Calculated properties

## Ag3TiF7 in R3m
r2SCAN + spin-orbit coupling results
r2SCAN band gap with spin-orbit coupling: 1.89 eV